Relaxed structures from a DFT study of interstitial Cu at the P core of the perfect 60° dislocation in InP (F-43m)

They can include metastable forms and reference structures, such as a clean host or a free molecule. Learned potentials proposed many of the starting structures, and made any amorphous part.

The defect in the dipole's cell (CuIn288P288, charge +1), relaxed in r2SCAN:
577
Lattice="19.6787 -20.5315 -0.9592 23.5939 20.5315 0.4259 0 0 16.707" pbc="T T T"
P 25.764 -0.479 -0.317
P 16.712 -3.874 0.049
P 23.935 -3.858 -0.034
In 19.061 -2.979 -0.039
In 26.345 -2.996 -0.033
In 24.02 -16.695 0.146
P 21.714 -7.267 0.133
In 24.12 -6.421 0.107
P 31.569 -3.568 0.103
P 21.548 -17.55 0.175
In 16.826 -16.69 0.241
P 24.157 -14.119 0.206
In 19.357 -13.25 0.24
In 26.598 -13.277 0.229
P 19.385 -10.691 0.248
P 26.65 -10.687 0.203
In 21.786 -9.83 0.197
In 29.075 -9.793 0.244
P 29.087 -7.185 0.159
In 16.91 -6.424 0.199
In 31.513 -6.22 0.207
P 16.962 -14.135 0.31
In 14.639 -9.902 0.345
P 14.572 -7.376 0.325
In 12.073 -3.213 0.402
In 34.195 -2.891 0.405
P 12.247 -10.721 0.504
In 9.789 -6.606 0.601
P 42.127 -0.473 0.559
In 37.469 0.436 0.596
P 7.391 -7.356 0.724
P 9.752 -4.103 0.712
P 34.998 -0.418 0.684
P 38.016 2.954 0.746
In 5.318 -2.951 0.845
P 11.518 -0.765 0.829
In 33.46 4.053 0.924
In 35.864 7.293 0.864
In 8.597 0.367 1.047
P 33.449 6.558 0.979
P 6.02 -0.477 1.079
In 1.311 0.451 1.063
P 31.101 3.172 1.054
In 31.015 10.661 1.076
P 9.256 2.874 1.209
In 28.668 7.336 1.159
P 28.618 9.858 1.184
In 11.811 3.641 1.345
P 11.792 6.273 1.305
P 26.319 6.41 1.298
In 14.208 7.228 1.35
P 14.214 9.836 1.277
P 21.492 9.814 1.34
In 16.652 10.679 1.333
In 23.889 10.687 1.293
P 23.939 13.24 1.324
P 16.72 13.259 1.329
In 26.331 14.137 1.26
P 26.511 16.684 1.346
In 26.459 3.868 1.358
P 19.139 6.403 1.405
In 21.543 7.257 1.376
In 19.166 14.093 1.358
P 19.383 16.654 1.422
In 21.839 17.542 1.417
P 16.903 2.969 1.507
P 24.118 2.951 1.483
In 19.305 3.846 1.507
P 29.32 -0.425 1.728
In 24.535 0.42 1.737
P 15.092 -0.508 1.806
P 22.17 -0.469 1.768
In 17.416 0.44 1.761
In 22.67 -2.998 2.032
In 31.424 0.852 2.021
P 20.284 -3.856 2.07
P 27.675 -3.807 2.092
In 30.116 -2.898 2.131
P 25.374 -7.257 2.209
In 20.493 -6.411 2.216
In 27.792 -6.383 2.23
In 15.559 -3.024 2.155
P 17.956 -17.576 2.32
In 20.38 -16.669 2.266
P 20.536 -14.108 2.324
In 22.956 -13.252 2.293
P 22.998 -10.683 2.287
P 30.278 -10.719 2.343
In 18.195 -9.829 2.34
In 25.417 -9.833 2.283
P 18.109 -7.277 2.291
P 32.724 -7.161 2.317
In 15.819 -13.248 2.41
P 15.815 -10.708 2.444
P 13.333 -4.147 2.371
In 13.401 -6.647 2.451
In 35.196 -6.388 2.455
P 35.378 -3.811 2.5
In 11.041 -9.92 2.604
In 37.893 -2.992 2.552
In 41.006 0.43 2.647
P 11.003 -7.406 2.659
P 38.554 -0.487 2.677
In 6.266 -6.47 2.829
In 8.694 -3.192 2.834
In 34.049 0.677 2.812
In 36.964 3.917 2.848
P 6.315 -3.934 2.93
P 37.023 6.444 2.937
P 34.571 3.156 2.99
P 11.608 -0.913 3.051
In 32.267 7.357 3.084
P 32.218 9.868 3.149
P 9.425 -0.724 3.211
P 2.436 -0.436 3.155
In 4.911 0.44 3.154
P 5.493 2.972 3.222
In 29.927 4.036 3.157
P 29.877 6.543 3.234
In 7.994 3.779 3.27
P 8.114 6.366 3.292
In 27.447 10.712 3.285
In 13.005 10.75 3.35
P 27.465 13.248 3.339
In 10.566 7.198 3.368
In 25.129 7.276 3.391
P 17.87 9.822 3.428
P 25.071 9.822 3.375
In 20.292 10.672 3.429
P 20.359 13.234 3.442
In 22.776 14.111 3.421
P 13.169 2.92 3.503
P 27.656 3.002 3.452
P 15.474 6.397 3.458
P 22.751 6.395 3.468
In 17.901 7.252 3.482
P 22.998 16.666 3.492
In 25.421 17.582 3.453
P 20.543 2.967 3.613
In 15.615 3.826 3.56
In 22.921 3.844 3.561
In 13.736 0.431 3.758
In 20.98 0.432 3.849
In 28.082 0.493 3.779
P 18.617 -0.454 3.884
P 25.764 -0.477 3.862
P 23.935 -3.859 4.145
In 26.345 -2.994 4.146
In 19.086 -2.983 4.157
In 23.985 -16.668 4.349
P 21.713 -7.267 4.312
P 29.086 -7.193 4.334
In 24.121 -6.422 4.288
P 16.739 -3.886 4.26
P 31.565 -3.572 4.279
In 12.088 -3.22 4.345
P 21.527 -17.54 4.357
In 16.828 -16.685 4.417
P 24.147 -14.101 4.39
In 26.59 -13.269 4.416
In 19.358 -13.246 4.419
P 19.384 -10.687 4.427
P 26.647 -10.683 4.382
In 21.787 -9.831 4.376
In 29.076 -9.804 4.417
In 16.918 -6.433 4.388
In 31.511 -6.226 4.381
P 16.964 -14.131 4.49
In 14.639 -9.886 4.558
P 14.571 -7.357 4.569
In 34.189 -2.894 4.579
P 12.248 -10.716 4.674
P 42.121 -0.468 4.729
In 9.829 -6.601 4.77
In 37.458 0.439 4.766
P 7.419 -7.331 4.896
P 9.8 -4.089 4.884
P 34.991 -0.42 4.859
P 38.018 2.955 4.922
In 35.866 7.297 5.039
In 5.359 -2.942 5.056
In 33.461 4.053 5.101
P 6.099 -0.451 5.236
In 1.298 0.461 5.235
P 31.103 3.17 5.231
P 33.452 6.559 5.156
In 8.621 0.414 5.347
In 28.676 7.347 5.336
In 31.027 10.68 5.252
P 9.244 2.917 5.377
P 28.63 9.872 5.36
In 26.343 14.148 5.443
In 26.465 3.876 5.536
P 11.785 6.294 5.48
P 26.327 6.419 5.475
In 14.209 7.23 5.531
P 14.213 9.838 5.453
P 21.493 9.815 5.515
In 16.651 10.681 5.511
In 23.892 10.691 5.47
P 23.949 13.247 5.5
P 16.72 13.261 5.505
In 19.167 14.095 5.533
P 26.542 16.699 5.53
In 11.81 3.678 5.554
P 19.133 6.396 5.578
In 21.538 7.256 5.552
P 19.386 16.656 5.593
In 21.843 17.544 5.584
P 16.888 2.972 5.677
P 24.126 2.955 5.66
In 19.3 3.836 5.68
P 14.939 -0.515 5.863
P 29.319 -0.425 5.907
In 17.309 0.432 5.897
In 24.555 0.426 5.927
P 22.196 -0.469 5.966
In 22.681 -2.999 6.217
In 31.425 0.85 6.202
P 20.296 -3.859 6.263
P 27.675 -3.809 6.269
In 15.495 -3.026 6.307
In 30.115 -2.898 6.308
P 25.375 -7.262 6.39
In 20.497 -6.414 6.4
In 27.792 -6.386 6.406
P 17.951 -17.574 6.499
In 20.373 -16.66 6.454
P 20.535 -14.102 6.506
In 22.955 -13.246 6.484
P 22.997 -10.678 6.47
P 30.278 -10.717 6.522
In 18.199 -9.829 6.524
In 25.421 -9.84 6.47
P 18.114 -7.277 6.481
P 32.723 -7.161 6.492
In 15.821 -13.252 6.594
P 15.821 -10.713 6.636
In 13.348 -6.459 6.627
In 35.194 -6.388 6.629
P 13.173 -3.918 6.555
P 35.374 -3.811 6.673
In 37.887 -2.993 6.721
In 11.055 -9.911 6.776
P 11.012 -7.397 6.839
P 38.538 -0.486 6.847
In 40.982 0.435 6.81
In 6.284 -6.457 7.004
In 8.779 -3.182 7.037
In 34.052 0.677 6.991
In 36.965 3.918 7.024
P 6.381 -3.92 7.119
P 37.023 6.445 7.113
P 34.572 3.156 7.167
P 2.438 -0.435 7.306
In 4.914 0.448 7.306
In 29.929 4.038 7.333
In 32.271 7.364 7.258
P 32.228 9.876 7.321
P 9.55 -0.747 7.425
P 5.494 2.978 7.394
P 29.881 6.546 7.409
In 7.995 3.793 7.462
P 8.115 6.374 7.475
In 27.452 10.717 7.46
In 13.005 10.75 7.527
P 27.48 13.255 7.516
P 27.658 3.003 7.63
P 15.468 6.385 7.635
P 22.75 6.392 7.641
In 10.568 7.201 7.556
In 25.128 7.276 7.566
P 17.867 9.816 7.603
P 25.074 9.824 7.55
In 20.288 10.669 7.604
P 20.357 13.232 7.617
In 22.774 14.109 7.594
In 25.411 17.583 7.622
P 13.165 2.87 7.652
In 15.587 3.807 7.732
In 22.918 3.84 7.735
In 17.894 7.245 7.656
P 22.992 16.664 7.661
In 13.593 0.308 7.844
P 20.538 2.964 7.786
P 18.557 -0.453 8.02
P 25.77 -0.477 8.05
In 20.937 0.424 8.007
In 28.086 0.494 7.962
P 23.939 -3.858 8.33
In 19.05 -2.979 8.319
In 26.349 -2.995 8.326
P 16.693 -3.867 8.422
P 21.538 -17.545 8.531
In 24.008 -16.678 8.542
P 21.715 -7.266 8.496
P 29.087 -7.19 8.51
In 24.122 -6.421 8.467
P 31.568 -3.57 8.455
In 16.826 -16.691 8.6
P 24.155 -14.109 8.572
In 26.605 -13.295 8.619
In 19.358 -13.248 8.604
P 19.385 -10.689 8.61
P 26.654 -10.7 8.567
In 21.787 -9.829 8.559
In 29.076 -9.8 8.595
In 16.901 -6.416 8.562
In 31.513 -6.223 8.557
P 11.405 -0.657 8.628
P 16.964 -14.136 8.672
In 14.622 -9.842 8.715
P 14.538 -7.302 8.709
In 12.054 -3.109 8.726
In 34.193 -2.892 8.757
P 12.247 -10.711 8.852
P 42.091 -0.474 8.882
In 9.813 -6.641 8.951
P 34.997 -0.419 9.039
In 37.467 0.438 8.95
P 7.403 -7.359 9.072
P 9.799 -4.151 9.092
P 38.015 2.956 9.101
In 5.325 -2.969 9.226
In 35.868 7.301 9.215
In 33.462 4.057 9.277
P 33.453 6.563 9.332
P 5.979 -0.475 9.405
In 1.255 0.466 9.372
P 31.105 3.171 9.408
In 31.019 10.658 9.425
In 8.488 0.355 9.459
P 9.242 2.849 9.529
In 28.668 7.335 9.511
P 28.621 9.857 9.534
P 26.319 6.409 9.65
P 14.211 9.832 9.629
In 23.888 10.685 9.645
In 26.333 14.135 9.616
In 11.802 3.625 9.699
In 26.457 3.867 9.712
P 11.786 6.263 9.654
P 19.135 6.395 9.75
In 14.203 7.223 9.706
In 21.539 7.252 9.726
P 21.491 9.81 9.689
In 16.649 10.676 9.686
P 23.94 13.239 9.674
P 16.715 13.256 9.679
In 19.16 14.091 9.706
P 26.513 16.683 9.698
In 21.825 17.539 9.748
P 24.116 2.95 9.837
P 16.89 2.969 9.843
P 19.372 16.652 9.763
In 19.297 3.835 9.853
P 14.943 -0.51 10.011
P 22.156 -0.469 10.136
P 29.327 -0.425 10.085
In 17.303 0.424 10.072
In 24.525 0.419 10.099
P 20.272 -3.852 10.428
P 27.681 -3.809 10.447
In 22.661 -2.997 10.387
In 31.43 0.854 10.384
In 15.498 -2.999 10.505
In 30.121 -2.899 10.487
In 20.381 -16.678 10.632
P 23.001 -10.685 10.646
In 25.422 -9.837 10.642
P 25.379 -7.261 10.565
In 20.486 -6.407 10.573
In 27.796 -6.386 10.583
P 17.958 -17.584 10.675
P 20.538 -14.115 10.682
In 22.956 -13.254 10.663
P 30.281 -10.716 10.694
In 18.191 -9.822 10.698
P 18.1 -7.269 10.652
P 32.725 -7.156 10.668
In 15.814 -13.236 10.763
P 15.807 -10.692 10.793
In 13.352 -6.498 10.823
In 35.198 -6.385 10.806
P 13.21 -3.969 10.806
P 35.379 -3.809 10.851
In 37.894 -2.992 10.902
In 11.049 -9.923 10.96
P 11.007 -7.414 11.024
P 38.557 -0.489 11.028
In 41.012 0.422 10.999
In 6.262 -6.488 11.175
In 8.7 -3.218 11.183
In 34.057 0.68 11.17
In 36.964 3.921 11.202
P 6.311 -3.966 11.296
P 34.572 3.16 11.344
P 37.021 6.449 11.291
In 4.775 0.433 11.446
In 32.268 7.359 11.436
P 2.32 -0.442 11.456
In 29.927 4.035 11.508
P 32.221 9.87 11.501
P 9.233 -0.738 11.636
P 5.515 2.937 11.579
In 8.054 3.687 11.642
P 29.877 6.542 11.585
In 27.44 10.697 11.635
P 8.137 6.306 11.668
In 10.574 7.201 11.718
In 25.12 7.264 11.742
P 25.062 9.81 11.727
In 13.008 10.756 11.699
P 27.458 13.229 11.691
P 13.183 2.926 11.84
P 27.655 3 11.805
P 15.482 6.4 11.809
P 22.741 6.383 11.819
In 17.906 7.248 11.829
P 17.869 9.819 11.779
In 20.289 10.666 11.778
P 20.347 13.228 11.791
In 22.761 14.102 11.766
P 22.958 16.656 11.829
In 25.371 17.573 11.786
In 15.616 3.825 11.9
In 22.907 3.831 11.913
In 13.677 0.399 12.008
P 20.525 2.961 11.964
In 28.081 0.491 12.132
P 18.519 -0.452 12.22
P 25.763 -0.479 12.214
In 20.907 0.421 12.193
P 11.368 -0.731 12.291
P 23.934 -3.859 12.495
In 19.051 -2.974 12.501
In 26.345 -2.997 12.498
In 24.12 -6.421 12.638
P 16.699 -3.866 12.605
P 31.572 -3.57 12.634
P 21.545 -17.555 12.712
In 24.016 -16.696 12.708
P 24.158 -14.121 12.745
P 26.654 -10.697 12.734
In 21.786 -9.83 12.729
P 21.713 -7.267 12.662
P 29.09 -7.192 12.688
In 16.898 -6.416 12.743
In 31.515 -6.223 12.735
In 16.827 -16.694 12.77
P 16.964 -14.139 12.832
In 19.358 -13.252 12.773
In 26.603 -13.288 12.769
P 19.385 -10.692 12.776
In 29.079 -9.803 12.771
In 14.624 -9.858 12.897
P 14.543 -7.323 12.901
In 11.996 -3.161 12.908
In 34.198 -2.892 12.935
P 12.244 -10.715 13.037
In 9.801 -6.652 13.129
P 42.117 -0.476 13.085
In 37.475 0.435 13.126
P 35.005 -0.42 13.214
P 7.39 -7.361 13.253
P 9.743 -4.158 13.25
P 38.017 2.954 13.276
In 5.187 -3.048 13.389
Cu 7.919 -0.475 13.409
In 35.865 7.298 13.396
P 5.724 -0.602 13.488
In 33.46 4.055 13.454
P 33.45 6.561 13.51
In 1.298 0.448 13.601
P 31.102 3.171 13.584
In 31.013 10.657 13.605
In 28.667 7.333 13.688
P 28.616 9.854 13.713
P 9.497 3.02 13.764
P 11.86 6.421 13.84
P 26.317 6.408 13.827
P 14.238 9.887 13.808
In 23.87 10.661 13.822
In 26.291 14.084 13.79
In 11.954 3.855 13.911
In 26.457 3.866 13.887
P 19.122 6.38 13.932
In 21.526 7.237 13.906
In 14.274 7.299 13.889
P 21.474 9.794 13.868
In 16.674 10.705 13.864
P 23.903 13.209 13.851
P 16.728 13.278 13.858
In 19.173 14.101 13.886
P 26.407 16.617 13.873
P 19.383 16.66 13.947
In 21.838 17.541 13.938
P 24.116 2.949 14.013
P 16.867 2.96 14.031
In 19.281 3.818 14.037
In 10.361 0.636 14.161
P 14.804 -0.5 14.28
P 22.171 -0.472 14.297
P 29.321 -0.426 14.258
In 17.216 0.409 14.266
In 24.535 0.42 14.268
In 31.428 0.849 14.548
P 20.285 -3.856 14.599
P 27.677 -3.809 14.62
In 22.67 -3 14.561
P 25.376 -7.26 14.737
In 20.493 -6.41 14.744
In 15.487 -2.988 14.668
In 30.117 -2.899 14.661
In 20.38 -16.676 14.803
In 22.956 -13.253 14.829
P 22.999 -10.684 14.818
In 25.42 -9.837 14.812
P 18.112 -7.278 14.82
P 32.728 -7.151 14.85
In 27.794 -6.386 14.758
P 17.955 -17.579 14.851
P 20.536 -14.113 14.855
In 15.82 -13.262 14.932
P 30.283 -10.701 14.881
In 18.198 -9.83 14.869
P 15.824 -10.725 14.956
In 13.337 -6.505 14.996
In 35.2 -6.382 14.987
P 13.199 -3.965 14.969
P 35.382 -3.806 15.032
In 11.046 -9.919 15.143
In 37.899 -2.991 15.084
P 10.992 -7.406 15.211
P 38.558 -0.487 15.21
In 41.011 0.425 15.183
In 8.701 -3.176 15.341
In 34.054 0.676 15.342
In 6.251 -6.481 15.359
P 6.31 -3.961 15.448
In 36.962 3.914 15.378
P 8.754 -0.649 15.472
P 34.57 3.155 15.52
P 37.022 6.441 15.467
In 32.266 7.359 15.614
P 2.418 -0.45 15.682
In 4.933 0.396 15.659
P 5.552 2.938 15.732
In 29.926 4.035 15.686
P 32.22 9.87 15.679
In 8.069 3.757 15.802
P 8.136 6.356 15.82
P 29.876 6.542 15.763
In 27.438 10.697 15.815
In 10.577 7.221 15.916
In 25.121 7.265 15.92
P 25.061 9.81 15.904
In 13.011 10.763 15.885
P 27.451 13.228 15.866
P 13.173 2.826 16.032
P 27.654 3.001 15.982
P 15.476 6.378 15.994
P 22.743 6.385 15.996
In 17.898 7.24 16.014
P 17.867 9.813 15.958
In 20.287 10.664 15.96
P 20.349 13.227 15.973
In 22.763 14.102 15.953
P 22.968 16.657 16.024
In 25.381 17.58 15.987
P 20.532 2.961 16.142
In 15.587 3.789 16.102
In 22.912 3.834 16.09
In 20.933 0.421 16.348
In 28.081 0.492 16.308
P 18.553 -0.455 16.362
In 13.648 0.252 16.476
